Simulation summary

[LAK ΔSCF on r²SCAN geometries] amorphous InGaZnO4, In atom (with a share of the trapped electrons; neighbours O at 2.09, 2.10, 2.23 and 2.37 Å; nearest metal In at 2.81 Å; 1.96 Å from the defect) at an O vacancy (charge 0; the missing O was bonded to 2 In and 1 Zn; nearest metals In at 1.7 Å, In at 2.0 Å, Zn at 2.6 Å, Ga at 3.4 Å and Ga at 3.7 Å) (remark: not checked against measurements; a learned potential made the glass): core-level In 3d binding-energy shift (relative to its element's mean in the defect-free film) = -0.37 eV